Simulation summary

## TlCuHfS<sub>3</sub> (space group No. 63), temperature: 300
DFT-r2SCAN results
maximum directional lattice thermal conductivity at 300 K from the Boltzmann transport equation with r2SCAN: 2.18 W m-1 K-1
isotropic average of the lattice thermal conductivity tensor at 300 K without isotopic disorder (phonon Boltzmann equation, r2SCAN meta-GGA): 1.51 W m-1 K-1
fractional four-phonon contribution to the inverse lifetime of heat-carrying phonons at 300 K from Boltzmann transport theory at the r2SCAN level: 24.0 %
phonon mean free path at 50% cumulative lattice thermal conductivity at 300 K (BTE, r2SCAN): 5.9 nm
lattice thermal conductivity κ<sub>a</sub> at 300 K from r2SCAN BTE calculations: 2.18 W m-1 K-1
lattice contribution to the thermal conductivity along b at 300 K (Boltzmann transport, r2SCAN meta-GGA): 0.37 W m-1 K-1

## InTaS2 (space group P63/mmc)
rev-vdW-DF2 results
formation energy: -0.93 eV atom⁻¹